First-principles data

Compound & Symmetry & Theory & Result \\
\hline
Y3Rh7Si4 & C2/m & r²SCAN & interband imaginary permittivity ε″ at 0.5 eV 83; interband imaginary permittivity ε″ at 0.75 eV 53; interband imaginary permittivity ε″ at 1 eV 35; interband imaginary permittivity ε″ at 1.25 eV 30; interband imaginary permittivity ε″ at 1.5 eV 28; interband imaginary permittivity ε″ at 2 eV 22 \\
Au2Al2Bi & I4/mmm & r²SCAN & interband imaginary permittivity ε″ at 0.5 eV 60; interband imaginary permittivity ε″ at 0.75 eV 73; interband imaginary permittivity ε″ at 1 eV 63; interband imaginary permittivity ε″ at 1.25 eV 43; interband imaginary permittivity ε″ at 1.5 eV 32; interband imaginary permittivity ε″ at 2 eV 20 \\
La2Cu4Sn3Ge & P-4m2 & r²SCAN & interband imaginary permittivity ε″ at 3 eV 14; interband imaginary permittivity ε″ at 5 eV 7.9 \\
ThAu2Al2 & P4/nmm & r²SCAN & interband imaginary permittivity ε″ at 3 eV 9.3; interband imaginary permittivity ε″ at 5 eV 11 \\